compound	case	functional	remark	result
PH₃ on the fully Si–OH terminated Si(111) surface	coverage 0.87 per nm², intact	r2SCAN+rVV10	not checked against measurements; an idealized termination	E_ad (negative values indicate attraction to the surface) -0.30 eV
SiH₃Cl adsorbate on tetragonal MoSi₂(112) (Si termination) precovered with PF₃ at 4.0 nm⁻²	1.24 nm² cell	RPBE//rev-vdW-DF2	the same calculation in rev-vdW-DF2 missed its lab check on clean surfaces; an adsorbed state may be short-lived; the layer has a lower arrangement that the search missed; the search may have missed a lower arrangement of the layer	adsorption energy, with more negative values meaning stronger binding 0.27 eV; adsorption energy relative to that on the clean surface (positive = destabilized) 0.13 eV